Simulation summary

magnesium monoxide (MgO) [No. 136]; r²SCAN shifted to the HSE06 gap; energy at which direct absorption first reaches 1 per micrometre 5.17 eV; calculated excess of the optical onset over the energy gap 0.05 eV; energy at which direct absorption first reaches 10 per micrometre 5.70 eV; α at 589 nm (direct transitions only) 0.00 per μm; ideal solar cell efficiency for a 0.5 μm thick absorber with direct absorption only 0.0 %
K4S8ScY3 [No. 166]; r²SCAN+rVV10 shifted to the HSE06 gap; static refractive index n(0) 2.17; optical dielectric constant 4.73; RI at 589 nm 2.28; birefringence Δn at long wavelengths 0.105; refractive-index anisotropy at 589 nm 0.135; V-number 14
MgSn(BO3)2 [R-3]; DFT (r2SCAN); principal component of the electric field gradient at the magnesium site -0.62 ×10²¹ V/m²; EFG asymmetry (Mg) 0.00; absolute value of eQV_zz/h at the magnesium nucleus 2.99 MHz; max. NQR freq. (Mg) 0.898 MHz; principal component of the electric field gradient at the tin site -2.57 ×10²¹ V/m²; EFG asymmetry (Sn) 0.00
Au2GaInSr [No. 119]; DFT (r2SCAN); Ga 4s orbital occupancy per atom 1.4; gallium 4s band centre (filled states only, Fermi level at zero) -6.01 eV; Ga 4p orbital occupancy per atom 2.4; gallium 4p band centre (filled states only, Fermi level at zero) -3.14 eV
NiRhIr6 [P4/mmm]; DFT (r2SCAN); compression modulus 337 GPa
ordered Cs0.5Li0.5GdS2 [No. 63]; r²SCAN+rVV10; Cs 5p orbital occupancy per atom 6.0; barycentre of the filled part of the Cs 5p band referenced to the valence band edge Ev -7.02 eV; Gd 5d orbital occupancy per atom 1.8; Gd 4f orbital occupancy per atom 7.1; barycentre of the filled part of the Gd 4f band referenced to the valence band edge Ev -3.97 eV; S 3p orbital occupancy per atom 4.9
barium yttrium tantalate (Ba2YTaO6) [No. 87]; DFT (r2SCAN); principal component of the electric field gradient at the tantalum site 0.25 ×10²¹ V/m²; EFG asymmetry (Ta) 0.00; absolute value of eQV_zz/h at the tantalum nucleus 19.0 MHz; max. NQR freq. (Ta) 4.07 MHz
Ag5Ba2Ga5 [No. 38]; DFT (r2SCAN); Im ε_inter at ħω = 0.5 eV 61; Im ε_inter at ħω = 0.75 eV 53; Im ε_inter at ħω = 1 eV 35; Im ε_inter at ħω = 1.25 eV 35; Im ε_inter at ħω = 1.5 eV 28; Im ε_inter at ħω = 2 eV 22
BaF11Nb2 [No. 72]; hybrid DFT (HSE06); largest magnitude of the magnetisation integrated over one Nb-centred atomic sphere 0.24 μ_B
Cl5CoTl3 [No. 140]; r²SCAN+U+rVV10; ab-plane hole mass 1.1 mₑ; effective hole mass along the crystallographic c axis 14 mₑ
FeSiTa [No. 63]; DFT (r2SCAN); heat of formation -0.49 eV/atom
AuMg4Rh3 [No. 166]; DFT (r2SCAN); average Mg Bader charge 1.59 e; average Rh Bader charge -1.57 e; average Au Bader charge -1.65 e